Formula & System & Method & Remark & Result \\
\hline
hydroxylated α-cristobalite SiO2(101) with 4.9 single silanols per nm² & reaction O-SiH(NMe2)2* + O3 → O-Si(NMe2)2(OOOH)* (oxidant's insertion; following O-H* + SiH(NMe2)3 → O-SiH(NMe2)2* + HNMe2; the grafted Si is bonded to one O of the surface), 1.63 nm² cell & transition-state theory on RPBE//r2SCAN+rVV10 & not checked against measurements; one determinant describes ozone poorly & log10 of the gas-surface reaction rate in s⁻¹ per free site at a reactant gas pressure of 1 Torr and 100 °C 0.6; log10 of the gas-surface reaction rate in s⁻¹ per free site at a reactant gas pressure of 1 Torr and 200 °C 1.1; log10 of the gas-surface reaction rate in s⁻¹ per free site at a reactant gas pressure of 1 Torr and 300 °C 1.4; log10 of the gas-surface reaction rate in s⁻¹ per free site at a reactant gas pressure of 1 Torr and 400 °C 1.7 \\
otherwise H-covered Si(001)-(2×1) with SB steps (rebonded) & reaction AsH3(g) → AsH2* + H* (dissociative adsorption) at the two atoms of the upper terrace's last dimer (bare Si and bare Si), 4.73 nm² cell & transition-state theory on RPBE//r2SCAN+rVV10 & r2SCAN+rVV10 missed its lab check on barriers & log10 of the gas-surface reaction rate in s⁻¹ per free site at a reactant gas pressure of 1 Torr and 400 °C 0.8; log10 of the gas-surface reaction rate in s⁻¹ per free site at a reactant gas pressure of 1 Torr and 600 °C 1.2; log10 of the gas-surface reaction rate in s⁻¹ per free site at a reactant gas pressure of 1 Torr and 800 °C 1.5; log10 of the gas-surface reaction rate in s⁻¹ per free site at a reactant gas pressure of 1 Torr and 1000 °C 1.7; log10 k_ads→TS (k in s⁻¹) at 400 °C 9.9 \\
germanium (100)-(2×1) surface, dimer dangling bonds each saturated by one H & reaction Ge-H* + MoO2Cl2 → Ge-MoO2Cl* + HCl (ligand exchange on a hydrogen-ended surface), 1.28 nm² cell & transition-state theory on rev-vdW-DF2//r2SCAN+rVV10 & not checked against measurements & log10 of the gas-surface reaction rate in s⁻¹ per free site at a reactant gas pressure of 1 Torr and 100 °C -7.9; log10 of the gas-surface reaction rate in s⁻¹ per free site at a reactant gas pressure of 1 Torr and 200 °C -6.0; log10 of the gas-surface reaction rate in s⁻¹ per free site at a reactant gas pressure of 1 Torr and 300 °C -4.7; log10 of the gas-surface reaction rate in s⁻¹ per free site at a reactant gas pressure of 1 Torr and 400 °C -3.8; log10 k_ads→TS (k in s⁻¹) at 100 °C -0.5; log10 k_ads→TS (k in s⁻¹) at 200 °C 2.3 \\
clean Ge(001)-2×1, with its top layer of Si & reaction PH3(g) → PH2* + H* (dissociative adsorption) at the two atoms of one dimer (bare Si and bare Si), 2.56 nm² cell & transition-state theory on RPBE//r2SCAN+rVV10 & r2SCAN+rVV10 missed its lab check on barriers & log10 of the gas-surface reaction rate in s⁻¹ per free site at a reactant gas pressure of 1 Torr and 500 °C 2.2; log10 k_ads→TS (k in s⁻¹) at 300 °C 7.6; log10 k_ads→TS (k in s⁻¹) at 400 °C 8.3; log10 k_ads→TS (k in s⁻¹) at 500 °C 8.9 \\